PBEsol gives intermetallic TaTiAl8 (P2/m) an average DOS within approximately ±0.4 eV of the Fermi level of 0.551 states/eV per atom.
r2SCAN+rVV10 predicts that 1T-titanium diselenide has an average DOS within approximately ±0.2 eV of the Fermi level of 0.243 states/eV per atom and an average electron speed at the Fermi level of 3.981 10⁵ m/s.
PET-MAD-S 1.6 (machine-learned potential) gives the (001) surface of FeAsS (P21/c) (7.8 Å film) a specific surface energy of 1.17 J/m².
HSEsol gives neutral interstitial Cu in chromium(II,III) fluoride (Cr2F5) (C2/c) (28-atom cell) a calculated max. energy gap near EF of 1.820 eV, a calculated energy gap between occupied and unoccupied states of 0.256 eV, a net magnetic moment of the simulation cell (spin only) of 29 Bohr magnetons and a maximum atom-resolved spin moment of 3.088 Bohr magnetons.
BLYP predicts that Ga5AlP3As3 (Pm) has a calculated max. energy gap near EF of 1.144 eV and a calculated energy gap between occupied and unoccupied states of 1.144 eV.
PBEsol gives SiSSe (P1) a calculated E_gap of 2.51 eV.
PBE+D3(BJ) predicts that a two-dimensional crystal of PdTa2S5Se (Cm) (2 layers) has a ⟨dNN⟩ of 2.419 Å, a vertical height h between the lowest and highest atoms of 9.431 Å and an average layer spacing d_avg of 5.815 Å.
AM05 gives Tl2BiAsCl8 (Immm) an electron effective mass m* of 0.48 m_0.
PET-OMat-S (machine-learned potential) gives Ta4AsP3 (C2) a speed of sound (shear waves, polycrystal) of 3.112 km/s and a Debye temperature from elastic constants of 406.5 K.
LDA gives the (101) surface of ThCr2Si2-type BaCo2As2 (I4/mmm) (3.8 Å film) a workfunction of 4.28 eV.
PBE predicts that a Cu dopant on a Co site in fluorite-type cobalt disilicide (Fm-3m) (1 in 8) has a cell parameter a of 5.381 Å, a mean dopant–neighbour distance over the 8 closest atoms of 2.403 Å and a change in average atomic volume of 1.236 %.
PBE+D3 predicts that the (0001) facet of ilmenite cadmium metastannate (R-3) (15.0 Å film) has an electron affinity χ of 5.00 eV.